Calculated properties

scandium at a coherent Σ3 (111)[1-10] twin boundary in face-centered cubic copper (boundary loaded with 1.51 solute atoms per nm²) was studied in r²SCAN (remark: this method missed its lab check; the solute's site lies off the boundary plane), where its segregation energy from its most stable site in bulk Cu (negative if bound) (most stable site) equals 0.05 eV.